Simulation summary

With HSE06, we obtain for Ta2WB4 (Immm) a density of electronic states g(E) within roughly 0.2 eV on either side of the Fermi level of 0.253 states/eV per atom.
With optB86b-vdW, we obtain for W2Ti2C3 (C2/m) a density of electronic states g(E) within roughly 0.2 eV on either side of the Fermi level of 0.352 states/eV per atom.
Calculations on Si3CSn2 (Imm2) (+1.5% equibiaxial strain in (100)) with rVV10 yield a density of electronic states g(E) within roughly 0.2 eV on either side of the Fermi level of 0.180 states/eV per atom.
Calculations on AlZnSc2 (P4/mmm) (+1% equibiaxial strain in (110)) with PBEsol yield a density of electronic states g(E) within roughly 0.2 eV on either side of the Fermi level of 0.640 states/eV per atom, an average Fermi velocity of 3.456 10⁵ m/s, an energy difference ΔE with respect to the unstrained lattice of 2.193 meV per atom and a mean in-plane stress (negative in compression) of 1.846 GPa.
With mBEEF, we obtain for PtZr6Si2 (P-62m) a density of electronic states g(E) within roughly 0.2 eV on either side of the Fermi level of 0.991 states/eV per atom.
With rev-vdW-DF2, we obtain for La4PAsSb2 (P2/m) (uniaxial strain ε = -1% along [001]) a density of electronic states g(E) within roughly 0.2 eV on either side of the Fermi level of 0.138 states/eV per atom.
With WC, we obtain for YbHgSn (P63mc) (-1% biaxial strain in the (0001) plane) (remark: doubtful) a density of electronic states g(E) within roughly 0.2 eV on either side of the Fermi level of 0.654 states/eV per atom.
With AM05, we obtain for Cu3Ti2Hf (P-3m1) (using the HfTi2Zn3 cell parameters) a density of electronic states g(E) within roughly 0.2 eV on either side of the Fermi level of 1.010 states/eV per atom, a spin polarization near the Fermi level of 10.75 % and a highest spin magnetic moment among all atomic sites of 0.754 Bohr magnetons.
Calculations on Ti2TaNbN4 (I4/mmm) with r²SCAN yield a density of electronic states g(E) within roughly 0.2 eV on either side of the Fermi level of 0.435 states/eV per atom.
With rVV10, we obtain for GaYH6 (R-3m) (+2% equibiaxial strain in (0001)) a density of electronic states g(E) within roughly 0.2 eV on either side of the Fermi level of 0.079 states/eV per atom, an energy difference ΔE with respect to the unstrained lattice of 3.189 meV per atom and a mean in-plane stress (negative in compression) of 3.111 GPa.
Calculations on NiAs-type nickel sulphide with SCAN+rVV10 yield a density of electronic states g(E) within roughly 0.2 eV on either side of the Fermi level of 0.616 states/eV per atom.
Calculations on NiAs-type aluminium arsenide (P6_3/mmc) with PBEsol yield a density of electronic states g(E) within roughly 0.2 eV on either side of the Fermi level of 0.207 states/eV per atom and an average Fermi velocity of 6.626 10⁵ m/s.